Calculated properties

At the r²SCAN level, the 90° Shockley partial dislocation in Ge in Fd-3m, #227 (Burgers vector 1/6⟨112⟩, line along ⟨110⟩, glide plane (111), core structure: glide set, with the single-period reconstruction, dipole array with cores 20 Å apart) (remark: not checked against measurements) shows a minimum bond angle at the core of 96 degrees, a largest bond angle in the core of 134 degrees, a (ΔV/V_bulk)_min of the atomic Voronoi cells at the core of -6.1 % and a max[(V_Voronoi − V_bulk)/V_bulk] over core atoms of 7.0 %.
According to r²SCAN, the threading edge dislocation (TED) in InN in P6_3mc, #186 (Burgers vector 1/3⟨11-20⟩, line along [0001], glide plane (1-100), core structure: 5/7 ring, dipole array with cores 19 Å apart) (remark: not checked against measurements; the cell has little or no gap, so it may not be converged) has a minimum bond angle at the core of 77 degrees and a largest bond angle in the core of 136 degrees.
At the r²SCAN level, the undissociated screw dislocation in AlSb in F-43m, #216 (slip vector 1/2⟨110⟩, dislocation line ∥ ⟨110⟩, minimum-energy core of those found, 21 Å between the two cores of the dipole) (remark: not checked against measurements) shows a minimum bond angle at the core of 85 degrees, a largest bond angle in the core of 129 degrees, a (ΔV/V_bulk)_min of the atomic Voronoi cells at the core of -5.8 % and a max[(V_Voronoi − V_bulk)/V_bulk] over core atoms of 8.9 %.
According to r²SCAN, the undissociated screw dislocation in GaP in F-43m, #216 (slip vector 1/2⟨110⟩, dislocation line ∥ ⟨110⟩, minimum-energy core of those found, 19 Å between the two cores of the dipole) (remark: not checked against measurements) has a minimum bond angle at the core of 85 degrees, a largest bond angle in the core of 127 degrees, a (ΔV/V_bulk)_min of the atomic Voronoi cells at the core of -4.6 % and a max[(V_Voronoi − V_bulk)/V_bulk] over core atoms of 9.2 %.